Calculated properties

[TM] PdF5 [C2/c, No. 15] (remark: doubtful: it includes the strain energy of another functional's geometry): formation energy = -1.04 eV/atom
[r²SCAN+SOC] ZnCsAs [C2/m, No. 12] (remark: doubtful: it includes the strain energy of another functional's geometry): formation energy = -0.56 eV/atom
[EV93] Y2ScAg [P4/mmm]: density of states within about 0.2 eV of the Fermi level = 1.536 states/eV per atom, mean Fermi velocity = 2.188 10⁵ m/s
[vdW-DF3-opt1] GaCu3Sr4 [Pmm2, No. 25], neutral V_Sr defect (next to 6 Cu, 1 Ga and 6 Sr), 32-atom cell, from the pure elements (remark: doubtful: it includes the strain energy of another functional's geometry): formation energy = 1.89 eV
[HSE06] MgTi [P4/nmm]: density of states within about 0.4 eV of the Fermi level = 0.449 states/eV per atom
[PBEsol] FeNiGa6 [Pmn21]: volume = 15.3 Å³/atom
[HSE06] Ti2Zr3Hf3N8 [Cm, No. 8], neutral V_N defect (next to 4 Hf, 1 Ti and 1 Zr), 48-atom cell, from the pure elements (remark: doubtful: it includes the strain energy of another functional's geometry): formation energy = 3.36 eV
[r²SCAN] Ru2CuO6 [P42/mnm], (100) surface, 4.5 Å film: mean distance to the nearest neighbour = 1.848 Å, distance between the film's outermost nuclei = 4.258 Å, shortest distance between two atoms = 1.787 Å
[r²SCAN+SOC] Hf2CN [R3m, No. 160]: density of states within about 0.4 eV of the Fermi level = 0.310 states/eV per atom
[mBJ] GaNaTe2 [I-42d, No. 122], Ge_Ga defect, 1 in 8: net spin moment of the cell = 1 μB, largest spin moment on one atom = 0.145 μB
[LDA] CuCd2MgO4 [Cmmm, No. 65]: computed band gap = 0.00 eV
[SevenNet-0 (machine-learned potential)] Li2SiS3 [Cc, No. 9]: volume = 20.1 Å³/atom
[HSE06] Rb2O, (10-10)-oriented film, about 14 Å thick: computed smallest direct gap = 0.917 eV
[PBEsol] ordered Hg0.75Zn0.25Te [I-42m, No. 121], (100) surface, 9.6 Å film: surface energy = 0.42 J/m2
[LDA] ZnCoSc [P31m, No. 157], Ir_Co defect (next to 6 Sc and 3 Zn), 1 in 9: density of states within about 0.4 eV of the Fermi level = 0.748 states/eV per atom
[r²SCAN+rVV10] MnMg2I3Br3 [P1, No. 1]: volume = 30.7 Å³/atom
[HSE06] Pb6Se5 [C2/m, No. 12], In_Pb defect (site 2 of 2), 1 in 18 (remark: doubtful: it includes the strain energy of another functional's geometry): substitution energy = 0.13 eV
[HISS] TiSc4N4 [I4/m, No. 87], (100) surface, 13.9 Å film: work function = 1.98 eV
[PBEsol] Zn4HgS2Te3 [R3m, No. 160], (11-20) surface, 8.3 Å film: electron affinity = 3.88 eV
[HSE06] Tl2TeCl4IBr [I4, No. 79]: volume = 34.2 Å³/atom
[r²SCAN+D3(BJ)] ZrSn4S2Se8 [P3m1], P substituting for Se (site 5 of 8), 1 in 24: net spin moment of the cell = 1 μB, largest spin moment on one atom = 0.443 μB
[PBEsol0] ScBiSb2Te6 [Cm], neutral Sb vacancy (site 1 of 2), 30-atom cell: computed widest gap near the Fermi level = 1.029 eV, computed gap between filled and empty levels = 0.000 eV
[PBEsol] Al3AuY3Si2 [P31m, No. 157]: density of states within about 0.4 eV of the Fermi level = 0.453 states/eV per atom
[HSE06] Ba3As [R-3m], (11-20) surface, 6.9 Å film (remark: doubtful: it includes the strain energy of another functional's geometry): surface energy = 0.40 J/m2